Computed values

low-density non-crystalline InGaZnO4 (mass density 4.75 g/cm³), O atom (bonded to 2 In and 1 Zn at 1.89 to 2.12 Å), non-defective cell, melt-quench realization 4 by HSE06 on r²SCAN geometries (remark: such values missed their lab check; a learned potential made the glass) → ¹⁷O QCC (C_Q) 5.64 MHz